Calculated properties

formula, space group, case, functional, remark, result
Sn₈Ge₃Si, #81, -, DFT (r2SCAN), -, magnetic moment per atom 0.00 μB per atom
AlMgAsSe, #25, temperature: 300, "Boltzmann equation in PET-MAD, on a structure that the potential relaxed and DFT didn't", -, "off-diagonal fraction κOD/κL at room temperature (phonon Boltzmann transport, MLFF) 1.47 %; proportion of heat-carrying phonon scattering due to 4-phonon interactions at room temperature (Peierls-Boltzmann equation, machine-learning force field) 12.7 %; κ-weighted median phonon MFP (MLIP, BTE, 300 K) 103.8 nm; κph(300 K) along a from Boltzmann transport with a machine-learned force field 23.20 W/(m·K); κL along b at room temperature (BTE, MLIP) 12.11 W/(m·K); κL along c at room temperature (MLIP-BTE) 14.26 W/(m·K)"
Ga₆Ge₄O₁₅, #143, -, DFT (r2SCAN), -, volume 12.1 Å^3/atom
AlCu₄S₅, #82, -, DFT (r2SCAN), -, minimum plasma frequency over polarization directions 2.87 eV; ratio of the second-largest to the largest principal plasma energy 1; fraction of incident solar radiation absorbed by a flat surface 47 %; visible light transmittance of a film 10 nm thick 90 %; quasi-static Q_LSPR (−ε1/ε2) at 633 nm 1.19; 633 nm reflectivity 50 %
cubic In₅AgS₈, -, -, DFT (r2SCAN), -, B0 73 GPa
Zn₂MgAs₂, #73, -, DFT (r2SCAN), -, "κL,c(300 K) from DFT (r2SCAN) + phonon BTE 1.50 W/(m·K)"
Y₂H₃F, #224, -, DFT (r2SCAN), -, computed band-gap energy 0.00 eV
RuO2F2, Cmce, -, HSE06+D3, -, magnetic moment per atom 0.00 μB per atom
Cu₂TlSbS₄, #20, -, Boltzmann equation in r2SCAN, -, "coherence fraction κC/(κP + κC) at room temperature from r2SCAN BTE calculations 25.07 %; mean relative phonon linewidth at room temperature (BTE, r2SCAN) 4.81 %; orientationally averaged κ_lat at room temperature from r2SCAN 0.70 W/(m·K)"
BeLa₂O₄, #62, -, "r2SCAN, of the electrons alone, at long wavelengths", -, birefringence δ 0.085; refraction index 1.965
ScSeS, #2, -, "AMSET without the carriers' screening of phonons (r2SCAN's bands fitted to HSE06's, with spin-orbit coupling)", -, "fraction of electron scattering due to polar phonons in the pure crystal at 600 K 73 %; AMSET peak σS² along the most favourable axis divided by σS² along the least favourable axis at equal n-type doping and 600 K 40.2; n-type PF_max at 600 K (AMSET, best axis) 56.5 μW/(cm K²); electron conductivity σn at 600 K (10¹⁹ electrons/cm³, AMSET) 13 S/cm; electron mobility at n = 10¹⁹ cm⁻³ and 600 K (AMSET) 8 cm2/V·s"
Cu₂YCa₂Si₂Se, #166, -, DFT (r2SCAN), -, mass density 4.27 g/cm3; formation energy ΔEcp relative to the most competing phases 10 meV/atom; atomisation energy per atom 4.52 eV per atom; DOS at the Fermi level 0.18 per eV per atom
NaNb2O4F2, P3221, -, DFT (r2SCAN), -, ΔEf -2.94 eV per atom
CuTeBr, #91, carriers: electrons, hybrid DFT (HSE06), -, "minimum vertical separation between the two lowest conduction bands near the CBM (HSE06, up to 5 eV) 0.24 eV; limited conduction-band DOS effective mass from HSE06 0.51 m_e"
NiRb₂F₅, #123, -, r2SCAN+U, -, lowest q = 0 optical vibrational frequency among the two magnetically ordered states 73 cm-1; zone-center phonon frequency shift due to spin-phonon coupling 38 cm-1
ordered Ge₀.₅Si₀.₅, #164, temperature: 300, "Boltzmann equation in PET-MAD, on a structure that the potential relaxed and DFT didn't", -, "average phonon thermal conductivity at room temperature from Boltzmann transport with an ML potential 38.61 W/(m·K); lattice contribution to the thermal conductivity at room temperature, maximum over all directions (Boltzmann transport, machine-learnt potential) 47.79 W/(m·K); min. principal κL (300 K, BTE, MLIP) 20.25 W/(m·K); lattice thermal conductivity anisotropy ratio κ_max/κ_min at room temperature (BTE, machine-learned potential) 2.36; MLIP-BTE average κ_lat at room temperature with no isotope scattering 42.49 W/(m·K); phonon ⟨Γ/ω⟩ at room temperature (MLIP, BTE) 0.36 %"
Rh₅TlS₈, #2, "temperature: 600, bands: hse06, carriers: holes, doping: 19", "AMSET without the carriers' screening of phonons (r2SCAN's bands fitted to HSE06's, with spin-orbit coupling)", -, "μh (AMSET, 600 K) 9 cm2/V·s; hole drift mobility along the second-best axis at T = 600 K from AMSET 8 cm2/V·s; Fröhlich scattering fraction for holes in the impurity-free crystal at 600 K 96 %; polar optical phonon scattering rate of holes in the pure crystal at 600 K 157.7 per ps; AMSET-calculated mobility at 600 K for a hole concentration of 10¹⁹ cm⁻³ 8 cm2/V·s; σ (p = 10¹⁹ cm⁻³, 600 K, AMSET) 13 S/cm"
La3Cu3BiSb3, R3c, -, DFT (r2SCAN), -, magnetic moment per atom 0.00 μB per atom
Ir₃Ge₂, #164, -, DFT (r2SCAN), -, shear modulus 75 GPa; Young's modulus of elasticity 202 GPa
CsCuO, Cmce, -, r2SCAN+U, -, mass density 4.85 g/cm3; formation energy ΔEcp relative to the most competing phases 33 meV/atom
ordered Mg₀.₂₅Zn₀.₇₅Te, #121, -, "AMSET without the carriers' screening of phonons (r2SCAN's bands fitted to HSE06's, with spin-orbit coupling)", -, "Seebeck coefficient calculated with AMSET at 900 K and an electron concentration of 10¹⁹ cm⁻³ -233 μV K⁻¹; Fröhlich scattering rate for electrons in the pristine material at 900 K 94.1 per ps; fraction of electron scattering due to polar phonons in the pure crystal at 900 K 92 %; electron conductivity σn at 900 K (10¹⁹ electrons/cm³, AMSET) 112 S/cm"
CoBe₃S₄, #156, -, DFT (r2SCAN), -, mass density 2.92 g/cm3; formation energy ΔEcp relative to the most competing phases 25 meV/atom; atomisation energy per atom 4.51 eV per atom
CuAu-ordered AlCuS₂(001) slab, -, -, DFT (r2SCAN), may be polar, surface energy 1.55 J m⁻²
Sc₇B₈O₃(101̄8) slab, #164, -, DFT (r2SCAN), -, work function Φ 2.98 eV
In₂HgSe₃Br₂, #31, -, "a learned potential, on a structure that the potential relaxed and DFT didn't", -, "mean atomic volume of the structure optimised with a machine-learned potential and not with DFT 34.98 Å^3/atom; energy of formation ΔEf from a machine-learned interatomic potential at the geometry optimized with that potential rather than DFT -0.625 eV per atom; MLIP energy above competing phases (MLIP-relaxed structure, no DFT relaxation) 77 meV/atom"
Pd₄Rh₄Ge, #139, -, DFT (r2SCAN), the magnetic order is undecided, magnetic moment per atom 0.20 μB per atom
Zr₂ScB₄C, #166, -, DFT (r2SCAN), -, volume 10.9 Å^3/atom
InFeSc₆Te, #174, -, DFT (PBEsol), -, mass density 4.96 g/cm3; formation energy ΔEcp relative to the most competing phases 7 meV/atom; DOS at the Fermi level 1.00 per eV per atom
Mn₂Ge, #194, -, DFT (r2SCAN), -, shear modulus 45 GPa; Young's modulus of elasticity 115 GPa
Bi₂SiTe₄, #166, -, r2SCAN+rVV10, without spin-orbit coupling, computed band-gap energy 0.67 eV
RhLi₂, #191, -, "r2SCAN, harmonic", -, "softest optical mode frequency at the Γ point (r2SCAN, negative for an unstable mode) 45 cm-1; highest optical phonon frequency at the Gamma point calculated with r2SCAN without LO/TO splitting 469 cm-1; r2SCAN minimum phonon frequency ω_min over cell-doubling modes (< 0 if imaginary) 51 cm-1; r2SCAN most negative phonon frequency (0 if no imaginary modes) 0 cm-1; max. phonon freq. (r2SCAN) 537 cm-1; first moment of the normalized r2SCAN phonon density of states 267 cm-1"
MoTlO₄, #147, -, DFT (r2SCAN), -, mass density 5.45 g/cm3; formation energy ΔEcp relative to the most competing phases 20 meV/atom; atomisation energy per atom 4.87 eV per atom